Calculated properties

[MACE-MPA-0 (machine-learned potential)] Hf3Ru2Ni in I4/mmm, I4/mmm order with 56% unlike pairs: relative energy E_rel (reference: P4/mmm ordering) = 11.93 meV/atom
[LDA] CaSnS2 in R-3m (remark: doubtful: it includes the strain energy of another functional's geometry): relative energy E_rel (reference: P4/mmm ordering) = 49.37 meV/atom
[rMS-RPBEl] Sc2AsSb in R-3m, no. 166 (remark: doubtful: it includes the strain energy of another functional's geometry): relative energy E_rel (reference: P4/mmm ordering) = -49.17 meV/atom
[HSEsol] TaPd9Ga2 in I4/mmm, no. 139, I4/mmm ordered phase, 67% dissimilar pairs (remark: doubtful: it includes the strain energy of another functional's geometry): relative energy E_rel (reference: P4/mmm ordering) = 20.93 meV/atom
[AM05] Sc3HfAg4 in I4/mmm, I4/mmm order with 42% unlike pairs (remark: doubtful: it includes the strain energy of another functional's geometry): relative energy E_rel (reference: P4/mmm ordering) = 3.379 meV/atom
[GFN1-xTB (tight binding)] Pb2SeTe in Imma: relative energy E_rel (reference: P4/mmm ordering) = -27.39 meV/atom
[r2SCAN+SOC] Cu9In2Ge in I4/mmm, no. 139, I4/mmm ordered phase, 67% dissimilar pairs (remark: doubtful: it includes the strain energy of another functional's geometry): relative energy E_rel (reference: P4/mmm ordering) = 11.08 meV/atom
[PET-OMat-S (machine-learned potential)] Fe3AlSiGe in P4mm, no. 99: relative energy E_rel (reference: P4/mmm ordering) = -7.629 meV/atom
[LAK] Hf3ZrFe4 in I4/mmm, no. 139, I4/mmm ordered phase, 50% dissimilar pairs (remark: doubtful: it includes the strain energy of another functional's geometry): relative energy E_rel (reference: P4/mmm ordering) = -0.176 meV/atom
[MS-PBEl] Ti4RuFe3 in I4/mmm, no. 139, I4/mmm ordered phase, 50% dissimilar pairs (remark: doubtful: it includes the strain energy of another functional's geometry): relative energy E_rel (reference: P4/mmm ordering) = 3.337 meV/atom
[r2SCAN-L] MgZrPd2 in Cmmm, no. 65 (remark: doubtful: it includes the strain energy of another functional's geometry): relative energy E_rel (reference: P4/mmm ordering) = 10.16 meV/atom
[MS0] Sr4TeSe3 in I4/mmm, no. 139 (remark: doubtful: it includes the strain energy of another functional's geometry): relative energy E_rel (reference: P4/mmm ordering) = 2.409 meV/atom